DFT results

| compound | symmetry | case | method | remark | result |
|---|---|---|---|---|---|
| monoclinic HfO2 | P21/c | Ru on Hf's site, net spin 0 μB at charge -2 and 1 μB at charge -3 | DFT-r2SCAN | one charge is never the lowest (negative U) | configuration coordinate displacement ΔQ for the -2/-3 transition 12.96 amu^½ Å; peak atomic displacement for the -2/-3 charge-state pair 1.20 angstrom |
| m-Hf0.5Zr0.5O2 (011) slab in vacuum (P21/c, 7 cation layers) | - | Hf and Zr in alternate planes, bare | r2SCAN+rVV10 | not checked against measurements | surface stress along the 5.11 Å cell edge (tensile positive) -0.34 N/m; tension-positive surface stress at right angles to the cell's 5.11 Å side 3.67 N/m; absolute off-diagonal component of the surface stress tensor, with one axis along the 5.11 Å cell edge 0.02 N/m |
| amorphous SiO2 with an OH coverage of 4.1 nm⁻² | - | etch step (*O)2SiF2 + HCl(g) + H2O(g) → (*O)SiClF2 + *OH + H2O(g) (HCl breaking the Si-O back bond, with H2O as the proton's relay; once the site has reacted with 1 HF), at a site where one Si atom starts bonded to F at 1.57, F at 1.58, O at 1.59, O at 1.61 Å, 1.45 nm² cell | r2SCAN+rVV10 | one patch of a glass that a learned potential made; one site of one small amorphous model; the surface is metastable, as it has a lower form | d(Si–Cl) of the new bond in the product 2.02 angstrom; d(O–H) of the new bond in the product 0.97 angstrom |
| gas-phase ion-pair formation e⁻ + GaH2(OtBu) → GaH(OtBu)⁺ + H⁻ + e⁻ | - | - | r2SCAN-D4//ωB97X-D3(BJ) | not checked against measurements | thermodynamic threshold energy at 0 K 9.30 eV |